DFT results

- BiScK2Te4 (space group P2/m): HSE06 calculated maximum gap around the Fermi energy 2.114 eV, calculated energy separation between the highest filled and lowest empty states 2.114 eV